Computed values

compound & system & functional & remark & initial-state O 1s binding-energy shift (relative to its element's mean in the defect-free film) [eV] & initial-state O 1s binding-energy shift (relative to the same atom without the defect) [eV] \\
\hline
amorphous InGaZnO4 cooled from the melt at 270 K/ps & O atom (bonded to 2 In and 1 Ga; to 3 In and 1 Ga without the defect; 3.61 Å from the defect) at interstitial H (charge -1; as a hydroxyl; nearest metals Ga at 2.5 Å, In at 2.7 Å, Zn at 3.0 Å, In at 3.4 Å and In at 3.5 Å) & r2SCAN meta-GGA & not checked against measurements; a learned potential made the glass; it may ionize in a larger cell; metals trap two of the electrons, and in HSE06 such forms are almost never as stable as charge +1; without the cell's charged background, about 0.2 eV higher per unit of positive charge; with the core hole its sign may differ & -0.33 & -0.14 \\